{"compound": "CaCuN", "space_group": "P42/mmc", "system": "at 600 K", "method": "r2SCAN meta-GGA", "κL along a [W/mK]": 6.2, "b-direction phonon thermal conductivity kph [W/mK]": 6.2, "κL along c [W/mK]": 2.6}
{"compound": "orthorhombic CoBa2F6", "space_group": "Cmce, no. 64", "system": "300 K", "method": "r2SCAN+U", "κ_lat [W/mK]": 2.5, "lattice thermal conductivity κl in the absence of isotopic disorder [W/mK]": 2.5, "κph with boundary scattering for 100 nm grains [W/mK]": 2.1, "lattice thermal diffusivity [mm²/s]": 1.1, "constant-volume volumetric heat capacity ρc_v [MJ/(m³ K)]": 2.24, "heat-capacity-weighted anharmonic phonon linewidth as a percentage of frequency": 4.1}
{"compound": "monoclinic Ta2MnCa2O8", "space_group": "C2/c, no. 15", "system": "300 K", "method": "r2SCAN+U", "κL along a [W/mK]": 1.8, "b-direction phonon thermal conductivity kph [W/mK]": 1.6, "κL along c [W/mK]": 2.8}
{"compound": "orthorhombic CaSr2P4", "space_group": "Fdd2, no. 43", "system": "600 K", "method": "r2SCAN+rVV10", "κ_lat [W/mK]": 1.2, "lattice thermal conductivity κl in the absence of isotopic disorder [W/mK]": 1.2, "κph with boundary scattering for 100 nm grains [W/mK]": 0.91, "lattice thermal diffusivity [mm²/s]": 0.71, "constant-volume volumetric heat capacity ρc_v [MJ/(m³ K)]": 1.64, "heat-capacity-weighted anharmonic phonon linewidth as a percentage of frequency": 5.7}
{"compound": "tetragonal SrNa2P4O12", "space_group": "P4/nbm, no. 125", "system": "600 K", "method": "r2SCAN meta-GGA", "κ_lat [W/mK]": 1.3, "lattice thermal conductivity κl in the absence of isotopic disorder [W/mK]": 1.3, "κph with boundary scattering for 100 nm grains [W/mK]": 1.2, "lattice thermal diffusivity [mm²/s]": 0.46, "constant-volume volumetric heat capacity ρc_v [MJ/(m³ K)]": 2.79, "heat-capacity-weighted anharmonic phonon linewidth as a percentage of frequency": 7.0}
{"compound": "A-type Ce2O3", "system": "300 K", "method": "r2SCAN+U", "κ_lat [W/mK]": 3.8, "lattice thermal conductivity κl in the absence of isotopic disorder [W/mK]": 3.8, "κph with boundary scattering for 100 nm grains [W/mK]": 3.1, "lattice thermal diffusivity [mm²/s]": 1.7, "constant-volume volumetric heat capacity ρc_v [MJ/(m³ K)]": 2.26, "heat-capacity-weighted anharmonic phonon linewidth as a percentage of frequency": 4.0}
{"compound": "monoclinic ThPo2Br2", "space_group": "C2/m, no. 12", "system": "300 K", "method": "r2SCAN+rVV10", "κL along a [W/mK]": 1.2, "b-direction phonon thermal conductivity kph [W/mK]": 1.0, "κL along c [W/mK]": 0.97}
{"compound": "BZT (Ta2ZnBa3O9)", "system": "600 K", "method": "r2SCAN meta-GGA", "κL along a [W/mK]": 2.8, "b-direction phonon thermal conductivity kph [W/mK]": 2.8, "κL along c [W/mK]": 2.3}
{"compound": "monoclinic ZnSr2AsN", "space_group": "P21/m, no. 11", "system": "600 K", "method": "r2SCAN meta-GGA", "κ_lat [W/mK]": 1.9, "lattice thermal conductivity κl in the absence of isotopic disorder [W/mK]": 1.9, "κph with boundary scattering for 100 nm grains [W/mK]": 1.5, "lattice thermal diffusivity [mm²/s]": 1.0, "constant-volume volumetric heat capacity ρc_v [MJ/(m³ K)]": 1.79, "heat-capacity-weighted anharmonic phonon linewidth as a percentage of frequency": 3.8}
{"compound": "monoclinic ordered ZnSnSb0.5P1.5", "space_group": "C2, no. 5", "system": "600 K", "method": "r2SCAN+rVV10", "κL along a [W/mK]": 7.8, "b-direction phonon thermal conductivity kph [W/mK]": 7.6, "κL along c [W/mK]": 8.7}
{"compound": "tetragonal FeGeMoO6", "space_group": "P42nm, no. 102", "system": "600 K", "method": "r2SCAN+U", "κ_lat [W/mK]": 6.8, "lattice thermal conductivity κl in the absence of isotopic disorder [W/mK]": 6.9, "κph with boundary scattering for 100 nm grains [W/mK]": 5.3, "lattice thermal diffusivity [mm²/s]": 1.9, "constant-volume volumetric heat capacity ρc_v [MJ/(m³ K)]": 3.67, "heat-capacity-weighted anharmonic phonon linewidth as a percentage of frequency": 3.9}
{"compound": "tetragonal In2MnCuTe4", "space_group": "I-42m, no. 121", "system": "300 K", "method": "r2SCAN+rVV10", "remark": "metallic, and in good metals electrons carry most of the heat; the lattice part leaves out scattering by electrons, so may be too high", "κL along a [W/mK]": 1.7, "b-direction phonon thermal conductivity kph [W/mK]": 1.7, "κL along c [W/mK]": 1.4}
{"compound": "CuAl3Se5", "space_group": "P1", "system": "at 300 K", "method": "r2SCAN meta-GGA", "κ_lat [W/mK]": 5.5, "lattice thermal conductivity κl in the absence of isotopic disorder [W/mK]": 5.5, "κph with boundary scattering for 100 nm grains [W/mK]": 2.4, "lattice thermal diffusivity [mm²/s]": 3.4, "constant-volume volumetric heat capacity ρc_v [MJ/(m³ K)]": 1.61, "heat-capacity-weighted anharmonic phonon linewidth as a percentage of frequency": 1.6}
{"compound": "monoclinic Al9Ir2", "space_group": "P21/c, no. 14", "system": "300 K", "method": "r2SCAN meta-GGA", "remark": "metallic, and in good metals electrons carry most of the heat; the lattice part leaves out scattering by electrons, so may be too high", "κ_lat [W/mK]": 2.2, "lattice thermal conductivity κl in the absence of isotopic disorder [W/mK]": 2.2, "κph with boundary scattering for 100 nm grains [W/mK]": 1.7, "lattice thermal diffusivity [mm²/s]": 0.95, "constant-volume volumetric heat capacity ρc_v [MJ/(m³ K)]": 2.29, "heat-capacity-weighted anharmonic phonon linewidth as a percentage of frequency": 3.7}
{"compound": "Sr2CoN2", "space_group": "I4/mmm", "system": "at 300 K", "method": "r2SCAN meta-GGA", "κL along a [W/mK]": 6.7, "b-direction phonon thermal conductivity kph [W/mK]": 6.7, "κL along c [W/mK]": 9.8}
{"compound": "Ba2MgBiAs", "space_group": "Cmc21", "system": "at 300 K", "method": "r2SCAN+rVV10", "κL along a [W/mK]": 2.8, "b-direction phonon thermal conductivity kph [W/mK]": 1.2, "κL along c [W/mK]": 1.9}
{"compound": "Cu2MnGaTe4", "space_group": "I-42m", "system": "at 300 K", "method": "r2SCAN+rVV10", "remark": "metallic, and in good metals electrons carry most of the heat; the lattice part leaves out scattering by electrons, so may be too high", "κL along a [W/mK]": 7.5, "b-direction phonon thermal conductivity kph [W/mK]": 7.5, "κL along c [W/mK]": 7.3}
{"compound": "orthorhombic ZrSiTe4", "space_group": "Cmc21, no. 36", "system": "600 K", "method": "r2SCAN+rVV10", "κL along a [W/mK]": 4.2, "b-direction phonon thermal conductivity kph [W/mK]": 0.60, "κL along c [W/mK]": 1.5}
{"compound": "monoclinic Ca3Si2As4", "space_group": "C2/c, no. 15", "system": "600 K", "method": "r2SCAN meta-GGA", "κL along a [W/mK]": 2.3, "b-direction phonon thermal conductivity kph [W/mK]": 2.0, "κL along c [W/mK]": 2.3}
{"compound": "MgZnSeS", "space_group": "P3m1", "system": "at 300 K", "method": "r2SCAN meta-GGA", "κL along a [W/mK]": 13, "b-direction phonon thermal conductivity kph [W/mK]": 13, "κL along c [W/mK]": 13}
{"compound": "monoclinic PdNi2F8", "space_group": "C2/m, no. 12", "system": "300 K", "method": "r2SCAN+U", "κ_lat [W/mK]": 5.3, "lattice thermal conductivity κl in the absence of isotopic disorder [W/mK]": 5.3, "κph with boundary scattering for 100 nm grains [W/mK]": 3.6, "lattice thermal diffusivity [mm²/s]": 1.8, "constant-volume volumetric heat capacity ρc_v [MJ/(m³ K)]": 2.94, "heat-capacity-weighted anharmonic phonon linewidth as a percentage of frequency": 3.2}
{"compound": "NaCa3RuO6", "space_group": "R-3c", "system": "at 600 K", "method": "r2SCAN meta-GGA", "κ_lat [W/mK]": 2.6, "lattice thermal conductivity κl in the absence of isotopic disorder [W/mK]": 2.6, "κph with boundary scattering for 100 nm grains [W/mK]": 2.3, "lattice thermal diffusivity [mm²/s]": 0.82, "constant-volume volumetric heat capacity ρc_v [MJ/(m³ K)]": 3.15, "heat-capacity-weighted anharmonic phonon linewidth as a percentage of frequency": 4.7}
{"compound": "La3FeO6", "space_group": "Cmc21", "system": "at 300 K", "method": "r2SCAN+U", "κ_lat [W/mK]": 3.1, "lattice thermal conductivity κl in the absence of isotopic disorder [W/mK]": 3.1, "κph with boundary scattering for 100 nm grains [W/mK]": 2.2, "lattice thermal diffusivity [mm²/s]": 1.4, "constant-volume volumetric heat capacity ρc_v [MJ/(m³ K)]": 2.18, "heat-capacity-weighted anharmonic phonon linewidth as a percentage of frequency": 2.6}
{"compound": "rhombohedral W3Lu2Ba6O18", "space_group": "R-3m, no. 166", "system": "300 K", "method": "r2SCAN meta-GGA", "κL along a [W/mK]": 2.9, "b-direction phonon thermal conductivity kph [W/mK]": 2.9, "κL along c [W/mK]": 1.9}
{"compound": "hexagonal NiO2", "space_group": "P63mc, no. 186", "system": "300 K", "method": "r2SCAN+U+rVV10", "κL along a [W/mK]": 410, "b-direction phonon thermal conductivity kph [W/mK]": 410, "κL along c [W/mK]": 3.5}
{"compound": "monoclinic V2HfBa3O9", "space_group": "C2, no. 5", "system": "300 K", "method": "r2SCAN+U", "κL along a [W/mK]": 5.0, "b-direction phonon thermal conductivity kph [W/mK]": 5.1, "κL along c [W/mK]": 5.0}
{"compound": "orthorhombic CrAlS3", "space_group": "Cmc21, no. 36", "system": "600 K", "method": "r2SCAN+rVV10", "κ_lat [W/mK]": 10, "lattice thermal conductivity κl in the absence of isotopic disorder [W/mK]": 10, "κph with boundary scattering for 100 nm grains [W/mK]": 6.2, "lattice thermal diffusivity [mm²/s]": 4.9, "constant-volume volumetric heat capacity ρc_v [MJ/(m³ K)]": 2.06, "heat-capacity-weighted anharmonic phonon linewidth as a percentage of frequency": 1.4}
{"compound": "Cr2SeS3", "space_group": "P3m1", "system": "at 300 K", "method": "r2SCAN+rVV10", "κ_lat [W/mK]": 36, "lattice thermal conductivity κl in the absence of isotopic disorder [W/mK]": 38, "κph with boundary scattering for 100 nm grains [W/mK]": 18, "lattice thermal diffusivity [mm²/s]": 18, "constant-volume volumetric heat capacity ρc_v [MJ/(m³ K)]": 2.03, "heat-capacity-weighted anharmonic phonon linewidth as a percentage of frequency": 0.40}
{"compound": "tetragonal FeNaAs", "space_group": "P4/nmm, no. 129", "system": "300 K", "method": "r2SCAN meta-GGA", "κ_lat [W/mK]": 5.1, "lattice thermal conductivity κl in the absence of isotopic disorder [W/mK]": 5.1, "κph with boundary scattering for 100 nm grains [W/mK]": 3.7, "lattice thermal diffusivity [mm²/s]": 2.4, "constant-volume volumetric heat capacity ρc_v [MJ/(m³ K)]": 2.07, "heat-capacity-weighted anharmonic phonon linewidth as a percentage of frequency": 1.1}
{"compound": "monoclinic Mg2Si5N8", "space_group": "Cc, no. 9", "system": "600 K", "method": "r2SCAN meta-GGA", "κ_lat [W/mK]": 5.0, "lattice thermal conductivity κl in the absence of isotopic disorder [W/mK]": 5.0, "κph with boundary scattering for 100 nm grains [W/mK]": 3.6, "lattice thermal diffusivity [mm²/s]": 1.6, "constant-volume volumetric heat capacity ρc_v [MJ/(m³ K)]": 3.10, "heat-capacity-weighted anharmonic phonon linewidth as a percentage of frequency": 2.9}
{"compound": "rhombohedral CuAgF6", "space_group": "R-3, no. 148", "system": "600 K", "method": "r2SCAN meta-GGA", "κ_lat [W/mK]": 4.3, "lattice thermal conductivity κl in the absence of isotopic disorder [W/mK]": 4.4, "κph with boundary scattering for 100 nm grains [W/mK]": 3.6, "lattice thermal diffusivity [mm²/s]": 1.4, "constant-volume volumetric heat capacity ρc_v [MJ/(m³ K)]": 3.17, "heat-capacity-weighted anharmonic phonon linewidth as a percentage of frequency": 4.5}
{"compound": "trigonal MnBaP2S8", "space_group": "P-3, no. 147", "system": "600 K", "method": "r2SCAN meta-GGA", "κ_lat [W/mK]": 0.80, "lattice thermal conductivity κl in the absence of isotopic disorder [W/mK]": 0.80, "κph with boundary scattering for 100 nm grains [W/mK]": 0.74, "lattice thermal diffusivity [mm²/s]": 0.43, "constant-volume volumetric heat capacity ρc_v [MJ/(m³ K)]": 1.84, "heat-capacity-weighted anharmonic phonon linewidth as a percentage of frequency": 6.8}